Calculated properties

monoclinic Ca2P2S6 (No. 14), Ca vacancy by r2SCAN with HSE06 band edges (remark: further charges may be stable) -> transition level ε(2-/0) measured from the VBM 0.77 eV, transition level ε(2-/0) measured down from the CBM 3.45 eV
tetragonal thorium nitride bromide (No. 129), Mn substituting for Th by r2SCAN+rVV10 with HSE06 band edges (remark: further charges may be stable) -> transition level ε(2-/-) measured from the VBM 2.84 eV, transition level ε(2-/-) measured down from the CBM 0.79 eV
hexagonal La3CuGeSe7 (No. 173), Zr substituting for La by DD-RSH-CAM -> transition level ε(0/+) measured from the VBM 1.77 eV, transition level ε(0/+) measured down from the CBM 0.68 eV
trigonal aluminum arsenate (No. 152), O vacancy, direct coordinates 0.11 0.7 0.28, Wyckoff symbol 6c by HSE (remark: further charges may be stable) -> transition level ε(0/2+) measured from the VBM 2.27 eV, transition level ε(0/2+) measured down from the CBM 4.01 eV
Sr3WN4 (Pmn21), W vacancy by HSE -> transition level ε(3+/4+) measured from the VBM 0.07 eV, transition level ε(3+/4+) measured down from the CBM 3.06 eV, transition level ε(2+/3+) measured from the VBM 0.51 eV, transition level ε(2+/3+) measured down from the CBM 2.62 eV, transition level ε(+/2+) measured from the VBM 1.18 eV, transition level ε(+/2+) measured down from the CBM 1.95 eV
monoclinic CaMg3GeN4 (No. 8), Co substituting for Mg, Wyck. 2a, frac. coords. 0.34 0 0.54 by HSE (remark: further charges may be stable) -> transition level ε(0/+) measured from the VBM 0.93 eV, transition level ε(0/+) measured down from the CBM 1.39 eV
cubic Sr6ZrO8 (No. 225), Sr on the Zr site by r2SCAN with HSE06 band edges (remark: further charges may be stable) -> transition level ε(2-/-) measured from the VBM 1.81 eV, transition level ε(2-/-) measured down from the CBM 3.49 eV
monoclinic Cu2HgIn2S5 (No. 8), F substituting for S, Wyck. 2a, frac. coords. 0.29 0 0.53 by HSE -> transition level ε(0/+) measured from the VBM 0.74 eV, transition level ε(0/+) measured down from the CBM 0.00 eV
monoclinic silver indium tungstate (No. 13), In on the W site by r2SCAN with HSE06 band edges (remark: further charges may be stable) -> transition level ε(2-/-) measured from the VBM 1.34 eV, transition level ε(2-/-) measured down from the CBM 2.18 eV, transition level ε(3-/2-) measured from the VBM 2.66 eV, transition level ε(3-/2-) measured down from the CBM 0.86 eV
orthorhombic AgAlTeSe (No. 24), N substituting for Se by r2SCAN+rVV10 with HSE06 band edges -> transition level ε(-/0) measured from the VBM 0.16 eV, transition level ε(-/0) measured down from the CBM 1.91 eV
cubic CdZn7Se8 (No. 216), Li substituting for Cd by HSE -> transition level ε(-/0) measured from the VBM 0.12 eV, transition level ε(-/0) measured down from the CBM 2.09 eV
monoclinic Pb4O(BO3)(PO4) (No. 14), interstitial H by r2SCAN with HSE06 band edges -> transition level ε(-/+) measured from the VBM 2.55 eV, transition level ε(-/+) measured down from the CBM 1.36 eV
monoclinic BaBi2B4O10 (No. 14), Be substituting for B, on the 4e position, fractional coordinates 0.2, 0.13, 0.66 by r2SCAN with HSE06 band edges (remark: further charges may be stable) -> transition level ε(-/0) measured from the VBM 1.23 eV, transition level ε(-/0) measured down from the CBM 3.47 eV
TiGe2O6 (C2/c), Al on Ti's site by DD-RSH-CAM -> transition level ε(0/+) measured from the VBM 2.17 eV, transition level ε(0/+) measured down from the CBM 4.97 eV, transition level ε(-/0) measured from the VBM 2.74 eV, transition level ε(-/0) measured down from the CBM 4.40 eV
monoclinic HZO (No. 7), complex of Mg substituting for Hf and Ti substituting for Hf, long-range-ordered alloy by HSE -> transition level ε(2-/0) measured from the VBM 1.13 eV, transition level ε(2-/0) measured down from the CBM 4.45 eV, transition level ε(3-/2-) measured from the VBM 4.12 eV, transition level ε(3-/2-) measured down from the CBM 1.47 eV, transition level ε(4-/3-) measured from the VBM 5.38 eV, transition level ε(4-/3-) measured down from the CBM 0.21 eV
CuAu-ordered InAlAs2 (No. 115), As on the In site by r2SCAN+rVV10 with HSE06 band edges (remark: further charges may be stable) -> transition level ε(+/2+) measured from the VBM 0.29 eV, transition level ε(+/2+) measured down from the CBM 1.24 eV, transition level ε(0/+) measured from the VBM 0.71 eV, transition level ε(0/+) measured down from the CBM 0.82 eV
Ca4Nb2O9 (P21/c), N on O's site, site 4e at 0.48 0.21 0.22 by HSE (remark: further charges may be stable) -> transition level ε(2+/3+) measured from the VBM 1.67 eV, transition level ε(2+/3+) measured down from the CBM 3.28 eV, transition level ε(+/2+) measured from the VBM 2.22 eV, transition level ε(+/2+) measured down from the CBM 2.73 eV, transition level ε(-/+) measured from the VBM 2.29 eV, transition level ε(-/+) measured down from the CBM 2.66 eV
rhombohedral ZnAlAsS (No. 160), N substituting for S by HSE -> transition level ε(-/0) measured from the VBM 0.08 eV, transition level ε(-/0) measured down from the CBM 2.19 eV
monoclinic hafnium oxide (No. 14), complex of Al substituting for Hf and Mg substituting for Hf by HSE (remark: the host may rearrange around Al_Hf–Mg_Hf(0); the host may rearrange around Al_Hf–Mg_Hf(-1)) -> transition level ε(-/0) measured from the VBM 0.84 eV, transition level ε(-/0) measured down from the CBM 4.84 eV
gamma-BiB3O6 (P21/c), O vacancy, site 4e at 0.19 0.53 0.32 by r2SCAN with HSE06 band edges (remark: further charges may be stable) -> transition level ε(0/2+) measured from the VBM 3.67 eV, transition level ε(0/2+) measured down from the CBM 1.26 eV
Li2O (Fm-3m), O vacancy by r2SCAN with HSE06 band edges (remark: further charges may be stable) -> transition level ε(+/2+) measured from the VBM 2.12 eV, transition level ε(+/2+) measured down from the CBM 4.54 eV, transition level ε(0/+) measured from the VBM 3.79 eV, transition level ε(0/+) measured down from the CBM 2.87 eV
monoclinic vanadium pentoxide (No. 12), S substituting for O, Wyck. 4i, x/a = 0.15, y/b = 0, z/c = 0.48 by DD-RSH-CAM (remark: further charges may be stable) -> transition level ε(0/4+) measured from the VBM 3.04 eV, transition level ε(0/4+) measured down from the CBM 1.27 eV
MgCd3Te4 (P-43m), Cd on Te's site by r2SCAN+rVV10 with HSE06 band edges (remark: further charges may be stable) -> transition level ε(0/2+) measured from the VBM 0.97 eV, transition level ε(0/2+) measured down from the CBM 1.03 eV, transition level ε(-/0) measured from the VBM 1.93 eV, transition level ε(-/0) measured down from the CBM 0.07 eV
tetragonal CdZnTe2 (No. 115), Zn vacancy by HSE -> transition level ε(0/2+) measured from the VBM 0.10 eV, transition level ε(0/2+) measured down from the CBM 1.72 eV, transition level ε(-/0) measured from the VBM 0.46 eV, transition level ε(-/0) measured down from the CBM 1.35 eV, transition level ε(2-/-) measured from the VBM 0.47 eV, transition level ε(2-/-) measured down from the CBM 1.35 eV